## Mn2O3F [Cmcm]
r2SCAN+U results
m_h* (∥ b): 1.7 m_e
effective mass of holes in the a direction: 3.0 m_e
m*_h,∥c: 3.6 m_e